Computed values

| Formula | Space group | Case | Theory | Remark | Result |
|---|---|---|---|---|---|
| the reaction Al(CH3CH(CH3)O)(CH3)2* → Al(CH3)2* + CH3CH(CH3)O* on Al-terminated Al3Ti(110) | - | - | harmonic transition-state theory on optB88-vdW//rev-vdW-DF2 | the same calculation in rev-vdW-DF2 missed its lab check on barriers; only an estimate, as no saddle converged; a reactant or product has no intact minimum | log10 of the reverse rate constant in s⁻¹ at 300 °C, per site at unit coverages 10.5 |
| amorphous InGaZnO4 (cooled at 270 K/ps) | - | In atom (bonded to 5 O; to 6 O without the defect; 2.55 Å from the defect) at an O vacancy (charge +2; the missing O was bonded to 2 In and 1 Ga; nearest metals In at 2.6 Å, In at 2.6 Å, Zn at 2.8 Å, In at 2.9 Å and Ga at 3.1 Å) | DFT (r2SCAN) | such values missed their lab check, which had only other elements; a learned potential made the glass | ¹¹⁵In nuclear quadrupole coupling constant (C_Q) 274 MHz; ηQ 0.85 |
| an isolated pair of neutral Mg and Ni atoms | - | lowest electronic state found, spin-unrestricted | scalar-relativistic Hartree-Fock | unlike r2SCAN's | twice the total spin projection (2S_z) at 1 Å 2; twice the total spin projection (2S_z) at 1.1 Å 2; twice the total spin projection (2S_z) at 1.2 Å 2; twice the total spin projection (2S_z) at 1.3 Å 2; twice the total spin projection (2S_z) at 1.4 Å 2; twice the total spin projection (2S_z) at 1.5 Å 2 |
| monoclinic hafnium oxide | - | substitutional N impurity at the O site (NO), charge +2, spin 1/2, on the O site with 3 Hf at a mean 2.08 Å, about C1 symmetry, nucleus: Hf with 6 O at 2.03 to 2.28 Å and 1 N at 2.14 Å, 2.14 Å from the atom with the most spin | r2SCAN on HSE06 geometries | - | net unpaired spin inside the atomic Voronoi polyhedron -0.007 electrons |
| β-Si3N4 | P63/m | In on Si's site, charge -1, no free-carrier scattering, 1e20 defects/cm³ | r2SCAN + T-matrix and Boltzmann transport | this method missed its lab check on dopants that give free carriers; the defect's scattering is probably a little low; this method makes the pure crystal's conductivity far too high | avg. phonon-defect scattering rate (ΔIFC only, f = 2 THz) 0.90 ns⁻¹; avg. phonon-defect scattering rate (ΔIFC only, f = 3 THz) 13 ns⁻¹; avg. phonon-defect scattering rate (ΔIFC only, f = 4 THz) 23 ns⁻¹; avg. phonon-defect scattering rate (ΔIFC only, f = 6 THz) 190 ns⁻¹; avg. phonon-defect scattering rate (ΔIFC only, f = 8 THz) 170 ns⁻¹; avg. phonon-defect scattering rate (ΔIFC only, f = 12 THz) 120 ns⁻¹ |
| low-quartz SiO₂ (0001) surface covered with geminal silanols at 9.7 OH groups per nm² | - | etch step (*O)2SiF2 + Cl2(g) → (*O)SiClF2 + *OCl (Cl2 breaking the Si-O back bond), 1.44 nm² cell | r2SCAN+rVV10 | so low a frequency is only rough | lower bound on the wavenumber of the unstable (imaginary) mode at the TS 106 cm-1 |
| LaAuSb | P6₃/mmc | r2SCAN structure | r2SCAN + SOC + Boltzmann transport with a constant relaxation time | the same calculation in r2SCAN missed its lab check on Hall coefficients for a constant mean free path; without dispersion, so weakly bound layers or chains may lie too far apart; its Fermi surface is small, so slight doping could change this greatly | low-field ordinary Hall constant at 295 K for a field applied along the a direction (positive if hole-like) 2.47 ×10⁻¹⁰ m³/C; ordinary Hall resistivity per unit field ρH/B at 295 K for weak B along c (negative for electron-like conduction) 121 ×10⁻¹⁰ m³/C; low-field ordinary Hall constant at 295 K, averaged over field directions (positive if hole-like) 42.1 ×10⁻¹⁰ m³/C |
| amorphous mixed oxide of indium, gallium and zinc in the atomic proportions 1:3:2 | - | Ga atom (bonded to 4 O; 3.49 Å from the defect) at interstitial H (charge -1; as a hydroxyl; nearest metals Zn at 2.3 Å, Ga at 2.4 Å, Ga at 2.4 Å, In at 2.8 Å and In at 3.2 Å) | DFT (r2SCAN) | such values missed their lab check; a learned potential made the glass; metals trap two of the electrons, and in HSE06 such forms are almost never as stable as charge +1; includes a lasting rearrangement of the glass | ⁷¹Ga QCC (C_Q) -16.1 MHz; ηQ 0.40 |
| clean (111) surface of copper | - | surface Cu atom (bonded to H and 9 Cu; level with the adsorbate-free surface's top heavy atom; one of 3 alike) beside reacted SiH3Cl (split into ClH2Si (on Cu) and H (on Cu)), coverage 1.14 per nm² | r2SCAN+rVV10 | other products may be lower | length of the Cu–H bond 1.73 Å; min. Cu-Cu bond distance 2.49 Å; longest Cu–Cu bond 2.56 Å |
| transition state of the gas-phase silylation SiH2Cl2 + SiH2Cl2 → SiHCl2SiHCl2 + H2 | - | singlet path | ωB97X-D3(BJ) | - | imag. freq. (abs. value) 1391 cm-1; r(Si–H) for the extra bond linking the two reactants 1.57 Å; Mayer bond order for the additional inter-reactant Si-H bond 0.41; Hirshfeld group charge Q of the atoms originating from the first reactant -0.04 e |
| amorphous Ta3N5 | - | reaction Ta-N + HF → Ta-F + H-N of one molecule with one Ta-N bond, at one 1.91 Å bond picked for a low product, with the attacked Ta bonded to 4 N, and the leaving N to 3 Ta at angles of 109° and 133° to the bond, before the molecule comes | r2SCAN+rVV10 | a learned potential made the glass | partial charge of the attacked tantalum from Bader analysis 2.43 e; net Bader charge on the departing N -1.47 e |
| polar dissociation of an isolated GaCl₂(NH₂) molecule to GaCl(NH₂)⁺ and Cl⁻ by electron impact | - | - | ωB97M-V//ωB97X-D3(BJ) | not checked against measurements | thermochemical threshold at 0 K 8.18 eV |
| Au adatom on Au-terminated fluorite AuAl2(100) | - | ideal cut, lowest-energy termination | r2SCAN + transition-state theory with r2SCAN vibrations | this method missed its lab check on pure metals' adatoms; its lowest form is Al vacancy plus Al adatom plus Au adatom; this ideal face wouldn't be stable in equilibrium | log10 D of the defect itself, not weighted by its concentration, in cm²/s at 300 °C -12.5 |
| gas-phase dissociative ionization e⁻ + SiMe2(nPr) → SiMe2 + nPr⁺ (rearranged) + 2 e⁻ | - | - | B2GP-PLYP-D3(BJ)//ωB97X-D3(BJ) | not checked against measurements | thermochemical threshold at 0 K 9.72 eV |
| wurtzite aluminum nitride | P6₃mc | Al vacancy (VAl), charge -2, spin 1/2, about Cs symmetry, nucleus: Al with 4 N at 1.80 to 1.93 Å, 4.98 Å from the atom with the most spin, mean of 2 alike | DD-PBE0 on HSE06 geometries | - | quadrupole coupling constant CQ(²⁷Al) -9.88 MHz; net unpaired spin inside the atomic Voronoi polyhedron 0.001 electrons |
| O interstitial in amorphous Ga-Zn-O (Ga:Zn = 1:5) | - | at a site where it rests at charge 0 as a peroxide ion, with O bonded to Zn at 2.03 Å, Zn at 2.04 Å, Zn at 2.06 Å, and O bonded to Zn at 1.93 Å, Zn at 2.10 Å, Fermi level at the conduction band minimum, against ½O2 | DFT (r2SCAN) | a learned potential made the glass; not checked against measurements, and a related check on crystals missed; a single hole may be bound too weakly; one site in one model | E_form, charge state -1 -0.28 eV |
| gas-phase reaction Al(C2H5)2(EtCp) → Al(C2H5)2(CH3) + cyclo[C(CH2)CHCHCHCH] | - | - | optB88-vdW//PBE0-D3(BJ) | the same calculation in ωB97M-V missed its lab check on main-group barriers; a bond opens before this saddle, over an unknown barrier | one-step enthalpy of activation, 298 K 154.5 kJ mol⁻¹ |
| an adlayer of (CH3)3CN on Mo(111) | - | 1.55 nm² cell | optB88-vdW//rev-vdW-DF2 | not checked against measurements; the surface itself rearranges; a forced packing, past saturation | average formation energy per adsorbate at a coverage of 5.2 nm⁻², relative to gas-phase CH₄, NH₃ and H₂ 2.76 eV |
| [Ce(OH)₃(H₂O)₃] (solvent: water) | - | octahedral, doublet | ωB97M-V/SMD//B3LYP-D4 with 12 explicit outer waters | - | combined IAO charge of all outer-sphere H2O molecules -0.21 e |
| Si(111) with an on-top H monolayer (one per top Si) plus an additional 0.9 HF per nm² | - | recoil ejection of F from the surface, kick along the outward normal to the F atom, which has 1 F-Si bond to the surface and is outermost, 1.15 nm² cell at 0 K | DFT (r2SCAN) | Bader's method divides the host's own bonds unreliably | average Bader charge on the bonded Si neighbours prior to recoil 0.75 e |
| a-SiCN:H (39 at.% H, Si₃₆N₂₂C₂₈H₅₄) | - | one CH4 molecule, at one cell's lowest site, centred 2.88 Å from the nearest atom of the undisturbed glass, closest contact H to H 2.37 Å, at rest | r2SCAN+rVV10 | the glass is a bond-switching model | sum of the net Bader charges of the molecule's atoms -0.02 e; r_max (longest bond in the molecule) 1.095 Å; Δr_max of the host atoms 0.05 Å; distortion energy of the glass matrix 0.00 eV |
| SiMe4 adsorbed on bare α-Al2O3(0001) | - | coverage 0.73 per nm², intact | r2SCAN+rVV10 | not checked against measurements | adsorption energy, negative when adsorption is favourable -0.80 eV |
| polar orthorhombic (Pca21) ZrO₂ with Y on 6.25% of the cation sites and compensating vacancies on 1.56% of the O sites | - | (111) film at +2% biaxial strain, one quasi-random Zr30Y2O63 cell | r2SCAN+rVV10 | - | Bader charge of Y (average) 2.25 e; Bader charge of Zr (average) 2.69 e; Bader charge of O (average) -1.35 e |
| AlCl₂(AsH₃)⁺ + Cl + 2e⁻ channel in electron ionization of gaseous AlCl₃(AsH₃) | - | - | B2GP-PLYP-D3(BJ)//ωB97X-D3(BJ) | not checked against measurements | thermochemical threshold at 0 K 11.41 eV |